DFT results

orthorhombic OsBr$_4$(010) surface (Pbca, #61), top layer Br, then Br and Os, from the bulk band edges
functional: HSE06 hybrid DFT
CBM depth below vacuum: 5.72 eV

CdIn4P4S (R3m), (01-120) surface, ending in CdIn4P4S over CdIn4P4S, from the bulk band edges
functional: HSE06 hybrid DFT
CBM depth below vacuum: 4.21 eV